Simulation summary

YMo2SiC [Cmcm] by r²SCAN → n(Y 4d) per atom summed over filled states 1.9, n(Mo 4d) per atom summed over filled states 5.2, centroid of the occupied Mo 4d PDOS (E_F = 0) -2.80 eV, n(Si 3p) per atom summed over filled states 2.9, centroid of the occupied Si 3p PDOS (E_F = 0) -3.50 eV, n(C 2p) per atom summed over filled states 3.2
DyPt4In [F-43m] by r²SCAN → n(Dy 5d) per atom summed over filled states 2.2, centroid of the occupied Dy 5d PDOS (E_F = 0) -3.52 eV, n(Pt 5d) per atom summed over filled states 8.9, centroid of the occupied Pt 5d PDOS (E_F = 0) -3.55 eV, n(In 5s) per atom summed over filled states 1.3, centroid of the occupied In 5s PDOS (E_F = 0) -5.63 eV
PbMgSi2O6 [C2/c] by r²SCAN → n(Pb 6s) per atom summed over filled states 1.9, occupied Pb 6s band center relative to the valence band maximum -4.92 eV, n(Pb 6p) per atom summed over filled states 0.9, occupied Pb 6p band center relative to the valence band maximum -3.53 eV, n(Si 3p) per atom summed over filled states 0.9, occupied Si 3p band center relative to the valence band maximum -5.09 eV
FeSe2O5 [C2/c] by r2SCAN+U → n(Fe 3d) per atom summed over filled states 6.1, occupied Fe 3d band center relative to the valence band maximum -3.37 eV, n(Se 4p) per atom summed over filled states 2.0, occupied Se 4p band center relative to the valence band maximum -6.37 eV, n(O 2p) per atom summed over filled states 4.8, occupied O 2p band center relative to the valence band maximum -4.40 eV
Ag6GaSb [P4/mmm] by r²SCAN → n(Ag 4d) per atom summed over filled states 9.8, centroid of the occupied Ag 4d PDOS (E_F = 0) -4.96 eV, n(Ga 4s) per atom summed over filled states 1.5, centroid of the occupied Ga 4s PDOS (E_F = 0) -6.32 eV, n(Ga 4p) per atom summed over filled states 2.5, centroid of the occupied Ga 4p PDOS (E_F = 0) -3.32 eV
RuV4S8 [P63/mmc] by r²SCAN → n(Ru 4d) per atom summed over filled states 6.9, centroid of the occupied Ru 4d PDOS (E_F = 0) -2.93 eV, n(V 3d) per atom summed over filled states 3.9, centroid of the occupied V 3d PDOS (E_F = 0) -2.53 eV, n(S 3p) per atom summed over filled states 4.4, centroid of the occupied S 3p PDOS (E_F = 0) -4.12 eV
GdNiIn2 [Cmcm] by r²SCAN → n(Gd 5d) per atom summed over filled states 2.2, centroid of the occupied Gd 5d PDOS (E_F = 0) -2.35 eV, n(Gd 4f) per atom summed over filled states 7.0, centroid of the occupied Gd 4f PDOS (E_F = 0) -5.63 eV, n(Ni 3d) per atom summed over filled states 8.9, centroid of the occupied Ni 3d PDOS (E_F = 0) -1.77 eV
Ag2AsS3 [Imm2] by r²SCAN → n(Ag 4d) per atom summed over filled states 9.8, centroid of the occupied Ag 4d PDOS (E_F = 0) -3.11 eV, n(As 4s) per atom summed over filled states 1.6, centroid of the occupied As 4s PDOS (E_F = 0) -11.87 eV, n(As 4p) per atom summed over filled states 2.7, n(S 3p) per atom summed over filled states 4.7
BaCoF4 [I4/mcm] by r2SCAN+U → n(Ba 5p) per atom summed over filled states 5.9, occupied Ba 5p band center relative to the valence band maximum -10.14 eV, n(Co 3d) per atom summed over filled states 7.1, occupied Co 3d band center relative to the valence band maximum -2.42 eV, n(F 2p) per atom summed over filled states 5.8, occupied F 2p band center relative to the valence band maximum -3.22 eV
C17H17N3OS [P-1] by r2SCAN+rVV10 → n(N 2p) per atom summed over filled states 3.1, occupied N 2p band center relative to the valence band maximum -5.49 eV, n(S 3p) per atom summed over filled states 3.8, occupied S 3p band center relative to the valence band maximum -3.95 eV
C18H14FNO4 [P21] by r2SCAN+rVV10 → n(C 2p) per atom summed over filled states 2.7, occupied C 2p band center relative to the valence band maximum -5.51 eV, n(H 1s) per atom summed over filled states 0.7, occupied H 1s band center relative to the valence band maximum -5.98 eV, n(O 2p) per atom summed over filled states 4.4, occupied O 2p band center relative to the valence band maximum -4.57 eV
Na3Ca3ReO8 [R-3m] by r²SCAN → n(Re 5d) per atom summed over filled states 3.8, occupied Re 5d band center relative to the valence band maximum -5.65 eV, n(O 2p) per atom summed over filled states 5.1, occupied O 2p band center relative to the valence band maximum -2.27 eV
cubic CsSnI3 by r2SCAN+rVV10 → n(Cs 5p) per atom summed over filled states 6.0, occupied Cs 5p band center relative to the valence band maximum -9.68 eV, n(Sn 5s) per atom summed over filled states 1.9, occupied Sn 5s band center relative to the valence band maximum -6.81 eV, n(Sn 5p) per atom summed over filled states 1.8, n(I 5p) per atom summed over filled states 5.4
K2NpI4Cl2 [C2/m] by r2SCAN+U → n(K 3p) per atom summed over filled states 6.0, occupied K 3p band center relative to the valence band maximum -13.12 eV, n(Np 6d) per atom summed over filled states 2.3, n(Np 5f) per atom summed over filled states 3.9, occupied Np 5f band center relative to the valence band maximum -1.35 eV, n(I 5p) per atom summed over filled states 5.4
LaMgZn10 [Pmmm] by r²SCAN → n(La 5d) per atom summed over filled states 3.3, centroid of the occupied La 5d PDOS (E_F = 0) -2.04 eV, n(La 4f) per atom summed over filled states 0.2, centroid of the occupied La 4f PDOS (E_F = 0) -1.80 eV, n(Zn 3d) per atom summed over filled states 10, centroid of the occupied Zn 3d PDOS (E_F = 0) -7.77 eV
Co3Ni2 [R-3m] by r²SCAN → n(Co 3d) per atom summed over filled states 7.8, centroid of the occupied Co 3d PDOS (E_F = 0) -2.85 eV, n(Ni 3d) per atom summed over filled states 8.8, centroid of the occupied Ni 3d PDOS (E_F = 0) -2.40 eV
Ag3TaS4 [Pmn21] by r²SCAN → n(Ag 4d) per atom summed over filled states 9.8, occupied Ag 4d band center relative to the valence band maximum -3.21 eV, n(Ta 5d) per atom summed over filled states 3.6, n(S 3p) per atom summed over filled states 4.7, occupied S 3p band center relative to the valence band maximum -3.15 eV
CsSnBrF2 [Cm] by r2SCAN+rVV10 → n(Cs 5p) per atom summed over filled states 6.0, occupied Cs 5p band center relative to the valence band maximum -6.70 eV, n(Sn 5s) per atom summed over filled states 1.7, occupied Sn 5s band center relative to the valence band maximum -3.35 eV, n(Sn 5p) per atom summed over filled states 1.0, occupied Sn 5p band center relative to the valence band maximum -2.66 eV
CeRh2B2C [I4/mmm] by r²SCAN → n(Ce 5d) per atom summed over filled states 1.9, centroid of the occupied Ce 5d PDOS (E_F = 0) -3.21 eV, n(Ce 4f) per atom summed over filled states 1.0, centroid of the occupied Ce 4f PDOS (E_F = 0) -0.84 eV, n(Rh 4d) per atom summed over filled states 8.1, centroid of the occupied Rh 4d PDOS (E_F = 0) -2.82 eV
CaLa2Ir [R-3m] by r²SCAN → n(La 5d) per atom summed over filled states 2.1, centroid of the occupied La 5d PDOS (E_F = 0) -2.13 eV, n(La 4f) per atom summed over filled states 0.2, centroid of the occupied La 4f PDOS (E_F = 0) -2.40 eV, n(Ir 5d) per atom summed over filled states 8.0, centroid of the occupied Ir 5d PDOS (E_F = 0) -2.84 eV
CdZn2F6 [C2/m] by r²SCAN → n(Cd 4d) per atom summed over filled states 10, occupied Cd 4d band center relative to the valence band maximum -5.38 eV, n(Zn 3d) per atom summed over filled states 10, occupied Zn 3d band center relative to the valence band maximum -2.90 eV, n(F 2p) per atom summed over filled states 5.8, occupied F 2p band center relative to the valence band maximum -2.67 eV
Rb2NaPuBr5 [Cmc21] by r2SCAN+U → n(Rb 4p) per atom summed over filled states 6.0, occupied Rb 4p band center relative to the valence band maximum -12.91 eV, n(Pu 6d) per atom summed over filled states 1.1, occupied Pu 6d band center relative to the valence band maximum -5.31 eV, n(Pu 5f) per atom summed over filled states 6.0, occupied Pu 5f band center relative to the valence band maximum -0.40 eV
Sc3Hf2Co2 [C2/m] by r²SCAN → n(Sc 3d) per atom summed over filled states 1.9, centroid of the occupied Sc 3d PDOS (E_F = 0) -1.48 eV, n(Hf 5d) per atom summed over filled states 3.1, centroid of the occupied Hf 5d PDOS (E_F = 0) -1.68 eV, n(Co 3d) per atom summed over filled states 7.9, centroid of the occupied Co 3d PDOS (E_F = 0) -2.00 eV
FeAs3O9 [Cc] by r2SCAN+U → n(Fe 3d) per atom summed over filled states 5.6, occupied Fe 3d band center relative to the valence band maximum -5.51 eV, n(As 4s) per atom summed over filled states 0.5, occupied As 4s band center relative to the valence band maximum -9.13 eV, n(As 4p) per atom summed over filled states 1.2, occupied As 4p band center relative to the valence band maximum -5.07 eV
KMgRhF6 [Imma] by r²SCAN → n(K 3p) per atom summed over filled states 6.0, occupied K 3p band center relative to the valence band maximum -12.60 eV, n(Rh 4d) per atom summed over filled states 7.0, occupied Rh 4d band center relative to the valence band maximum -1.97 eV, n(F 2p) per atom summed over filled states 5.7, occupied F 2p band center relative to the valence band maximum -4.20 eV
C8H4BrN2OTl [P21/c] by r2SCAN+rVV10 → n(Tl 6s) per atom summed over filled states 1.9, occupied Tl 6s band center relative to the valence band maximum -3.20 eV, n(Tl 6p) per atom summed over filled states 0.6, occupied Tl 6p band center relative to the valence band maximum -3.25 eV, n(C 2p) per atom summed over filled states 2.6, occupied C 2p band center relative to the valence band maximum -5.01 eV
BaSr2Au8Sn3 [C2/m] by r²SCAN → n(Ba 5p) per atom summed over filled states 6.0, centroid of the occupied Ba 5p PDOS (E_F = 0) -13.77 eV, n(Au 5d) per atom summed over filled states 9.7, centroid of the occupied Au 5d PDOS (E_F = 0) -4.57 eV, n(Sn 5s) per atom summed over filled states 1.7, centroid of the occupied Sn 5s PDOS (E_F = 0) -7.46 eV
Zr6FeSe2 [Pnnm] by r²SCAN → n(Zr 4d) per atom summed over filled states 3.1, centroid of the occupied Zr 4d PDOS (E_F = 0) -1.74 eV, n(Fe 3d) per atom summed over filled states 6.7, centroid of the occupied Fe 3d PDOS (E_F = 0) -2.31 eV, n(Se 4p) per atom summed over filled states 4.4, centroid of the occupied Se 4p PDOS (E_F = 0) -5.31 eV
AgTiWO6 [C2/c] by r²SCAN → n(O 2p) per atom summed over filled states 4.8, occupied O 2p band center relative to the valence band maximum -3.14 eV
RbCmTe4 [P4/nbm] by r2SCAN+rVV10 → n(Rb 4p) per atom summed over filled states 6.0, occupied Rb 4p band center relative to the valence band maximum -11.72 eV, Cm 6d orbital occupancy per atom 2.1, Cm 5f orbital occupancy per atom 7.1, ε_5f − E_VBM (Cm, occupied states) -3.79 eV, n(Te 5s) per atom summed over filled states 1.8
TiRh2Sn2 [Pmmn] by r²SCAN → n(Ti 3d) per atom summed over filled states 2.7, centroid of the occupied Ti 3d PDOS (E_F = 0) -2.37 eV, n(Rh 4d) per atom summed over filled states 8.4, centroid of the occupied Rh 4d PDOS (E_F = 0) -3.17 eV, n(Sn 5s) per atom summed over filled states 1.4, centroid of the occupied Sn 5s PDOS (E_F = 0) -8.19 eV
Zn3(AsO4)2·4H2O [P-1] by r²SCAN → n(As 4p) per atom summed over filled states 1.2, occupied As 4p band center relative to the valence band maximum -4.48 eV, n(O 2p) per atom summed over filled states 5.1, occupied O 2p band center relative to the valence band maximum -2.79 eV